Computed values

Calculations on RaI₃Br (P1) with DFT (PBEsol) (remark: doubtful: the cell and its end members may not have kept one structure) yield a mixing energy relative to RaI₄ and RaBr₄ in the P1̄ structure of -15.12 meV/atom.